r2SCAN on r2SCAN+rVV10 geometries gives a surface Al atom (bonded to 6 Al, and to F of the adsorbate; 0.3 Å above the adsorbate-free surface's top heavy atom; one of 2 alike) beside the adsorbed product of the step WF6 → WF5* + F* on bare (111)-oriented aluminum surface (at a coverage of 0.91/nm²) (remark: the product may have lower forms) a ground-state QTAIM charge of Al of 0.90 e and a net Bader charge of the core-ionized aluminum atom, core-hole charge included of -0.32 e. r2SCAN on r2SCAN+rVV10 geometries gives a surface Al atom (bonded to 3 N, and to Cl of the adsorbate; 1.7 Å below the adsorbate-free surface's top heavy atom; one of 3 alike) beside intact adsorbed SiCl4 on AlN(0001) surface with three F atoms per four surface Al atoms (at a coverage of 1.00/nm²) (remark: the slab has an unscreened polarization field; at best metastable, as a reacted form is lower; a bond of the surface opens) a ground-state QTAIM charge of Al of 2.39 e, a net Bader charge of the core-ionized aluminum atom, core-hole charge included of 2.61 e and a spread of initial-state Al 2p3/2 binding-energy shifts over like sites (maximum minus minimum) of 0.09 eV. r2SCAN on r2SCAN+rVV10 geometries gives a surface Al atom (bonded to 3 O, and to N of the adsorbate; 0.1 Å below the adsorbate-free surface's top heavy atom) beside intact adsorbed SiMe3(NMe2) on bare amorphous Al2O3 (coverage 0.90 per nm²) (remark: one small patch, and a learned potential made the glass; at best metastable, as a reacted form is lower) a ground-state QTAIM charge of Al of 2.46 e and a net Bader charge of the core-ionized aluminum atom, core-hole charge included of 2.90 e. r2SCAN on r2SCAN+rVV10 geometries gives an Al atom (in C2H4Al; bonded to 2 C, and to 2 O of the surface) of the adsorbed product of the step O-AlEt2* → O-Al(CH2CH2)* + C2H6 (earlier: AlEt3 monomer binds at O-H and loses Et as C2H6) on α-cristobalite SiO₂(101) with 4.9 Q³ silanols/nm² (at a coverage of 0.61/nm²) (remark: the product may have lower forms) a ground-state QTAIM charge of Al of 2.36 e, a net Bader charge of the core-ionized aluminum atom, core-hole charge included of 2.51 e and a Bader electron gain ΔN of the adsorbate in response to core ionization (overestimates the transferred charge) of 0.29.